First-principles data

| formula | system | functional | Sb–N distance (bond broken in the reaction) [Å] | Sb-N Mayer bond order (bond broken by the reaction) | Zn–C distance (bond broken in the reaction) [Å] | Zn-C Mayer bond order (bond broken by the reaction) | r(Sb–C) for the bond made in the reaction [Å] | antimony-carbon bond order from Mayer analysis for the bond that the reaction forms |
|---|---|---|---|---|---|---|---|---|
| reactant complex of the gas-phase ligand exchange Sb(N(CH3)2)3 + Zn(C2H5)2 → Sb(N(CH3)2)2(C2H5) + Zn(N(CH3)2)(C2H5) | spin multiplicity 1 | ωB97X-D3(BJ) | 2.04 | 0.79 | 2.01 | 0.97 | 3.52 | 0.03 |